First-principles data

We ran PBEsol on Hg4SeTe2S in Aem2 (-0.75% biaxial strain in the (001) plane) and found that its total energy per atom referenced to zero strain is 0.416 meV atom⁻¹ and its mean biaxial stress (tension positive) is -0.286 GPa.
When a sheet of WMoS4 is calculated with PET-OMat-S (machine-learned potential), the lowest q = 0 optical phonon frequency ν_opt (minus sign if imaginary) is 142.4 cm-1.